First-principles data

monoclinic Cr$_{14}$VS$_{20}$ (C2/m, #12) / r2SCAN / computed band gap 0.0 eV
trigonal Ca$_{3}$Cu$_{2}$Ge$_{2}$P$_{4}$ (P$\bar{3}$m1, #164) / r²SCAN+rVV10 / states at the Fermi level per eV per atom of its element (Ca 3d) 0.049 / states at the Fermi level per eV per atom of its element (Cu 3d) 0.029 / states at the Fermi level per eV per atom of its element (Ge 4s) 0.019 / states at the Fermi level per eV per atom of its element (Ge 4p) 0.12 / states at the Fermi level per eV per atom of its element (P 3p) 0.064
scheelite-type CsRuO4 (I41/a) / r²SCAN shifted to the HSE06 gap / refractive index at 589 nm (across c) 1.85 / refractive index at 589 nm (along c) 1.90
monoclinic NaCdSbS$_{3}$ (C2/c, #15) / r2SCAN / electron mass (at 15° from c) 0.43 m_e / electron mass (at 15° from the normal to the bc plane) 0.53 m_e / electron mass (along b) 0.57 m_e
RbNa2Cu3As2 (R-3m) / r2SCAN / field gradient Vzz (Rb) -1.58 ×10²¹ V/m² / field gradient's asymmetry (Rb) 0.00 / quadrupole coupling size (Rb) 5.09 MHz / highest NQR line (Rb) 2.54 MHz / field gradient Vzz (Na) 0.94 ×10²¹ V/m² / field gradient's asymmetry (Na) 0.00
orthorhombic CsNa$_{2}$TeCl (Cmcm, #63) / r²SCAN+rVV10 / electron mass (along c) 0.25 m_e / electron mass (along a) 0.29 m_e / electron mass (along b) 0.40 m_e
tetragonal Y$_{3}$Ru$_{2}$Cu (P4/mmm, #123) / r2SCAN / electrons per atom (filled shells, Y 4d) 2.1 / band centre from the Fermi level (filled shells, Y 4d) -1.97 eV / electrons per atom (filled shells, Ru 4d) 7.5 / band centre from the Fermi level (filled shells, Ru 4d) -1.64 eV / electrons per atom (filled shells, Cu 3d) 9.7 / band centre from the Fermi level (filled shells, Cu 3d) -3.14 eV
RbCaTiF6 (Imma) / r²SCAN+U / site moments (Ti) 0.70 μB